{"formula": "O vacancy with added F near the amorphous HfO2/amorphous InGa3Zn2O8 interface", "case": "2.5 Å into the a-InGa3Zn2O8 from interface 1", "xc": "DFT-HSE06", "remark": "one site in one model; includes a wider rearrangement of the stack; a lower structure may be missing; not checked against measurements", "passivation reaction energy (negative if exothermic) exchanging atoms with F2 molecules (Fermi level at mid-gap of amorphous InGa3Zn2O8) [eV]": -2.79, "passivation reaction energy (negative if exothermic) from HF, releasing 1/2 H2 (Fermi level at mid-gap of amorphous InGa3Zn2O8) [eV]": 0.11}
{"formula": "regular Si-Si bond with added F near the interface of SiO2 on Si(001)", "case": "0.2 Å into the a-SiO2 from interface 2", "xc": "HISS", "remark": "one site in one model; not checked against measurements", "passivation reaction energy (negative if exothermic) exchanging atoms with F2 molecules (Fermi level at mid-gap of Si) [eV]": -3.02, "passivation reaction energy (negative if exothermic) from HF, releasing 1/2 H2 (Fermi level at mid-gap of Si) [eV]": 0.02}
{"formula": "V_O + 2 F near the a-HfO2/a-InGaZnO4 interface", "case": "2.4 Å into the a-InGaZnO4 from interface 1", "xc": "HISS", "remark": "one site in one model; includes a wider rearrangement of the stack; a lower structure may be missing; not checked against measurements", "passivation reaction energy (negative if exothermic) exchanging atoms with F2 molecules (Fermi level at mid-gap of amorphous InGaZnO4) [eV]": -3.92, "passivation reaction energy (negative if exothermic) from 2 HF, releasing H2 (Fermi level at mid-gap of amorphous InGaZnO4) [eV]": 2.16}
{"formula": "aluminum substituting for gallium together with added fluorine near the amorphous Al2O3/amorphous InGaZnO4 interface", "case": "0.4 Å into the a-InGaZnO4 from interface 1", "xc": "HISS", "remark": "one site in one model; includes a wider rearrangement of the stack; not checked against measurements", "passivation reaction energy (negative if exothermic) exchanging atoms with F2 molecules (Fermi level at mid-gap of amorphous InGaZnO4) [eV]": -3.08, "passivation reaction energy (negative if exothermic) from HF, releasing 1/2 H2 (Fermi level at mid-gap of amorphous InGaZnO4) [eV]": -0.04}
{"formula": "an O vacancy with added F near the interface of amorphous Al2O3 on amorphous In3GaZn2O8", "case": "2.6 Å into the amorphous In3GaZn2O8 from interface 1", "xc": "DFT-r2SCAN", "remark": "one site in one model; the defect moves or rebonds away from this site; a lower structure may be missing; not checked against measurements", "passivation reaction energy (negative if exothermic) exchanging atoms with F2 molecules (Fermi level at mid-gap of amorphous In3GaZn2O8) [eV]": -3.96, "passivation reaction energy (negative if exothermic) from HF, releasing 1/2 H2 (Fermi level at mid-gap of amorphous In3GaZn2O8) [eV]": -1.15}
{"formula": "a Ga dangling bond (backed by three N) with added F near the interface of SiO2 on the polar faces of GaN", "case": "0.7 Å into the GaN from interface 1, the Ga face, (0001), of GaN against SiO2", "xc": "DFT-HSE06", "remark": "one site in one model; the site was built around H, so may be tight; a lower structure may be missing; not checked against measurements", "passivation reaction energy (negative if exothermic) exchanging atoms with F2 molecules (Fermi level at mid-gap of GaN) [eV]": -3.03, "passivation reaction energy (negative if exothermic) from HF, releasing 1/2 H2 (Fermi level at mid-gap of GaN) [eV]": -0.13}
{"formula": "extra F atom at the dangling bond of a C atom bound to three Si atoms near the interface of SiO2 on the (0001) and (000-1) faces of 4H-SiC", "case": "4H-SiC(000-1) C-face/SiO2, interface no. 2, 0.9 Å on the semiconductor side", "xc": "DFT-HSE06", "remark": "one site in one model; the site was built around H, so may be tight; a lower structure may be missing; not checked against measurements", "passivation reaction energy (negative if exothermic) exchanging atoms with F2 molecules (Fermi level at mid-gap of 4H-SiC) [eV]": -2.56, "passivation reaction energy (negative if exothermic) from HF, releasing 1/2 H2 (Fermi level at mid-gap of 4H-SiC) [eV]": 0.35}
{"formula": "O vacancy with added F near the amorphous HfO2/amorphous InGaZn4O7 interface", "case": "1.0 Å into the a-HfO2 from interface 1", "xc": "DFT-r2SCAN", "remark": "one site in one model; the defect moves or rebonds away from this site; a lower structure may be missing; not checked against measurements", "passivation reaction energy (negative if exothermic) exchanging atoms with F2 molecules (Fermi level at mid-gap of amorphous InGaZn4O7) [eV]": -2.78, "passivation reaction energy (negative if exothermic) from HF, releasing 1/2 H2 (Fermi level at mid-gap of amorphous InGaZn4O7) [eV]": 0.03}
{"formula": "In dangling bond (backed by two As and one O) with added F near the interface of HfO2 on In-terminated InAs(001)", "case": "0.2 Å inside InAs from interface 1, the cation-terminated top InAs (001) surface capped by HfO2", "xc": "DFT-HSE06", "remark": "one site in one model; the site was built around H, so may be tight; a lower structure may be missing; the passivant also bonds to other atoms; not checked against measurements", "passivation reaction energy (negative if exothermic) exchanging atoms with F2 molecules (Fermi level at mid-gap of InAs) [eV]": -3.25, "passivation reaction energy (negative if exothermic) from HF, releasing 1/2 H2 (Fermi level at mid-gap of InAs) [eV]": -0.35}
{"formula": "O vacancy with added F near the amorphous Al2O3/amorphous InGaZn4O7 interface", "case": "0.4 Å into the a-Al2O3 from interface 2", "xc": "HISS", "remark": "one site in one model; a nearby site is lower; a lower state of another sort isn't counted; includes a wider rearrangement of the stack; an unsure charge correction; a lower structure may be missing; not checked against measurements", "passivation reaction energy (negative if exothermic) exchanging atoms with F2 molecules (Fermi level at mid-gap of amorphous InGaZn4O7) [eV]": -3.20, "passivation reaction energy (negative if exothermic) from HF, releasing 1/2 H2 (Fermi level at mid-gap of amorphous InGaZn4O7) [eV]": -0.16}
{"formula": "an O vacancy with added 2 F near the interface of HfO2/SiO2 on Si0.75Ge0.25(001) strained to Si", "case": "0.1 Å into the amorphous SiO2 from interface 1, the upper (001) face of Si0.75Ge0.25 against SiO2", "xc": "DFT-r2SCAN", "remark": "one site in one model; not checked against measurements", "passivation reaction energy (negative if exothermic) exchanging atoms with F2 molecules (Fermi level at mid-gap of Si0.75Ge0.25) [eV]": -8.07, "passivation reaction energy (negative if exothermic) from 2 HF, releasing H2 (Fermi level at mid-gap of Si0.75Ge0.25) [eV]": -2.43}
{"formula": "an N vacancy with added 2 F near the interface of Al2O3 on GaN(0001)", "case": "1.5 Å into the GaN from interface 1, the Ga face, (0001), of GaN against Al2O3", "xc": "DFT-HSE06", "remark": "one site in one model; the defect moves or rebonds away from this site; includes a wider rearrangement of the stack; not checked against measurements", "passivation reaction energy (negative if exothermic) exchanging atoms with F2 molecules (Fermi level at mid-gap of GaN) [eV]": -6.70, "passivation reaction energy (negative if exothermic) from 2 HF, releasing H2 (Fermi level at mid-gap of GaN) [eV]": -0.89}
{"formula": "Si dangling bond (backed by two Si and one O) with added F near the interface of HfO2/SiO2 on Si(001) (model 2)", "case": "0.6 Å deep in Si, interface 4, bottom Si(001)/SiO2 interface", "xc": "DFT-HSE06", "remark": "one site in one model; the site was built around H, so may be tight; a lower structure may be missing; not checked against measurements", "passivation reaction energy (negative if exothermic) exchanging atoms with F2 molecules (Fermi level at mid-gap of Si) [eV]": -5.41, "passivation reaction energy (negative if exothermic) from HF, releasing 1/2 H2 (Fermi level at mid-gap of Si) [eV]": -2.50}
{"formula": "a Si dangling bond (backed by two O and one Ge) with added F near the interface of SiO2 on Ge(001)", "case": "1.1 Å into the amorphous SiO2 from interface 2", "xc": "DFT-r2SCAN", "remark": "one site in one model; the site was built around H, so may be tight; a lower structure may be missing; not checked against measurements", "passivation reaction energy (negative if exothermic) exchanging atoms with F2 molecules (Fermi level at mid-gap of Ge) [eV]": -4.84, "passivation reaction energy (negative if exothermic) from HF, releasing 1/2 H2 (Fermi level at mid-gap of Ge) [eV]": -2.02}
{"formula": "a C dangling bond (backed by three Si) with added F near the interface of Al2O3 on 4H-SiC(0001)", "case": "1.0 Å into the 4H-SiC from interface 2, the C face, (000-1), of 4H-SiC against Al2O3", "xc": "DFT-r2SCAN", "remark": "one site in one model; the site was built around H, so may be tight; a lower structure may be missing; not checked against measurements", "passivation reaction energy (negative if exothermic) exchanging atoms with F2 molecules (Fermi level at mid-gap of 4H-SiC) [eV]": -4.61, "passivation reaction energy (negative if exothermic) from HF, releasing 1/2 H2 (Fermi level at mid-gap of 4H-SiC) [eV]": -1.79}
{"formula": "O vacancy with added 2 F near the interface of amorphous SiO2 on amorphous InGaZnO4 (model 2)", "case": "0.5 Å into the a-SiO2 from interface 2", "xc": "DFT-HSE06", "remark": "one site in one model; includes a wider rearrangement of the stack; not checked against measurements", "passivation reaction energy (negative if exothermic) exchanging atoms with F2 molecules (Fermi level at mid-gap of amorphous InGaZnO4) [eV]": -5.91, "passivation reaction energy (negative if exothermic) from 2 HF, releasing H2 (Fermi level at mid-gap of amorphous InGaZnO4) [eV]": -0.10}
{"formula": "Se vacancy with added F near the interface of amorphous HfO2 on monolayer WSe2", "case": "1.6 Å from interface 1 in monolayer WSe2", "xc": "HSE06+D3(BJ)", "remark": "one site in one model; includes a wider rearrangement of the stack; its depth differs with its charge; not checked against measurements", "passivation reaction energy (negative if exothermic) exchanging atoms with F2 molecules (Fermi level at mid-gap of monolayer WSe2) [eV]": -4.47, "passivation reaction energy (negative if exothermic) from HF, releasing 1/2 H2 (Fermi level at mid-gap of monolayer WSe2) [eV]": -1.57}
{"formula": "As dangling bond (backed by one As, one Ga and one In) with added F near the interface of Al2O3 on As-terminated In0.5Ga0.5As(001)", "case": "1.3 Å from interface 2 on the In0.5Ga0.5As side, bottom As-terminated In0.5Ga0.5As(001) surface in contact with Al2O3", "xc": "DFT-r2SCAN", "remark": "one site in one model; the site was built around H, so may be tight; a lower structure may be missing; the passivant doesn't stay bonded at the defect; the defect moves or rebonds away from this site; not checked against measurements", "passivation reaction energy (negative if exothermic) exchanging atoms with F2 molecules (Fermi level at mid-gap of In0.5Ga0.5As) [eV]": -3.51, "passivation reaction energy (negative if exothermic) from HF, releasing 1/2 H2 (Fermi level at mid-gap of In0.5Ga0.5As) [eV]": -0.69}
{"formula": "an O vacancy with added 2 F near the interface of amorphous HfO2 on amorphous In2O3", "case": "0.6 Å into the amorphous In2O3 from interface 1", "xc": "DFT-HSE06", "remark": "one site in one model; a lower structure may be missing; not checked against measurements", "passivation reaction energy (negative if exothermic) exchanging atoms with F2 molecules (Fermi level at mid-gap of amorphous In2O3) [eV]": -4.84, "passivation reaction energy (negative if exothermic) from 2 HF, releasing H2 (Fermi level at mid-gap of amorphous In2O3) [eV]": 0.97}
{"formula": "O vacancy with added F near the HfO2/Si(001) interface", "case": "0.3 Å into the amorphous HfO2 from interface 1, the upper (001) face of Si against HfO2", "xc": "HISS", "remark": "one site in one model; the defect moves or rebonds away from this site; a nearby site is lower; not checked against measurements", "passivation reaction energy (negative if exothermic) exchanging atoms with F2 molecules (Fermi level at mid-gap of Si) [eV]": -4.64, "passivation reaction energy (negative if exothermic) from HF, releasing 1/2 H2 (Fermi level at mid-gap of Si) [eV]": -1.60}
{"formula": "Si dangling bond (backed by two N and one O) with added F near the interface of Si2N2O on Si(001)", "case": "3.4 Å into the a-Si2N2O from interface 2", "xc": "DFT-HSE06", "remark": "one site in one model; the site was built around H, so may be tight; a lower structure may be missing; not checked against measurements", "passivation reaction energy (negative if exothermic) exchanging atoms with F2 molecules (Fermi level at mid-gap of Si) [eV]": -3.84, "passivation reaction energy (negative if exothermic) from HF, releasing 1/2 H2 (Fermi level at mid-gap of Si) [eV]": -0.94}
{"formula": "O vacancy with added F near the Si4O5N2/Si(001) interface", "case": "0.3 Å into the a-Si4O5N2 from interface 1", "xc": "DFT-r2SCAN", "remark": "one site in one model; not checked against measurements", "passivation reaction energy (negative if exothermic) exchanging atoms with F2 molecules (Fermi level at mid-gap of Si) [eV]": -3.79, "passivation reaction energy (negative if exothermic) from HF, releasing 1/2 H2 (Fermi level at mid-gap of Si) [eV]": -0.97}
{"formula": "O vacancy with added F near the interface of amorphous Al2O3 on β-Ga2O3(-201)", "case": "1.1 Å into the a-Al2O3 from interface 1", "xc": "HISS", "remark": "one site in one model; a lower structure may be missing; not checked against measurements", "passivation reaction energy (negative if exothermic) exchanging atoms with F2 molecules (Fermi level at mid-gap of β-Ga2O3) [eV]": -4.92, "passivation reaction energy (negative if exothermic) from HF, releasing 1/2 H2 (Fermi level at mid-gap of β-Ga2O3) [eV]": -1.88}
{"formula": "an O vacancy with added F near the interface of amorphous HfO2 on amorphous In3GaZn2O8", "case": "0.5 Å into the amorphous In3GaZn2O8 from interface 2", "xc": "DFT-r2SCAN", "remark": "one site in one model; the defect moves or rebonds away from this site; a lower structure may be missing; not checked against measurements", "passivation reaction energy (negative if exothermic) exchanging atoms with F2 molecules (Fermi level at mid-gap of amorphous In3GaZn2O8) [eV]": -2.90, "passivation reaction energy (negative if exothermic) from HF, releasing 1/2 H2 (Fermi level at mid-gap of amorphous In3GaZn2O8) [eV]": -0.08}
{"formula": "O vacancy with added F near the amorphous HfO2/amorphous SiO2 interface", "case": "1.2 Å into the a-HfO2 from interface 1", "xc": "HISS", "remark": "one site in one model; a nearby site is lower; a lower state of another sort isn't counted; a lower structure may be missing; includes a wider rearrangement of the stack; not checked against measurements", "passivation reaction energy (negative if exothermic) exchanging atoms with F2 molecules (Fermi level at mid-gap of amorphous HfO2) [eV]": -5.09, "passivation reaction energy (negative if exothermic) from HF, releasing 1/2 H2 (Fermi level at mid-gap of amorphous HfO2) [eV]": -2.05}
{"formula": "a Ga dangling bond (backed by three N) with added F near the interface of Al2SiO5 on GaN(0001)", "case": "0.8 Å into the GaN from interface 1, the Ga face, (0001), of GaN against Al2SiO5", "xc": "DFT-r2SCAN", "remark": "one site in one model; the site was built around H, so may be tight; a lower structure may be missing; the passivant also bonds to other atoms; not checked against measurements", "passivation reaction energy (negative if exothermic) exchanging atoms with F2 molecules (Fermi level at mid-gap of GaN) [eV]": -3.65, "passivation reaction energy (negative if exothermic) from HF, releasing 1/2 H2 (Fermi level at mid-gap of GaN) [eV]": -0.83}
{"formula": "Ge dangling bond (backed by three O) with added F near the interface of nitrided GeO2 on Ge(001)", "case": "5.1 Å into the a-GeO2 from interface 1", "xc": "DFT-r2SCAN", "remark": "one site in one model; the defect moves or rebonds away from this site; the site was built around H, so may be tight; a lower structure may be missing; not checked against measurements", "passivation reaction energy (negative if exothermic) exchanging atoms with F2 molecules (Fermi level at mid-gap of Ge) [eV]": -4.52, "passivation reaction energy (negative if exothermic) from HF, releasing 1/2 H2 (Fermi level at mid-gap of Ge) [eV]": -1.70}
{"formula": "SiO2 on Si0.75Ge0.25(110) pseudomorphic to Si", "case": "Si dangling bond (backed by three Si, a centre of the Pb family) with added F near the interface, within Si0.75Ge0.25, 0.8 Å from interface no. 2", "xc": "DFT-HSE06", "remark": "one site in one model; the site was built around H, so may be tight; a lower structure may be missing; not checked against measurements", "passivation reaction energy (negative if exothermic) exchanging atoms with F2 molecules (Fermi level at mid-gap of Si0.75Ge0.25) [eV]": -4.57, "passivation reaction energy (negative if exothermic) from HF, releasing 1/2 H2 (Fermi level at mid-gap of Si0.75Ge0.25) [eV]": -1.66}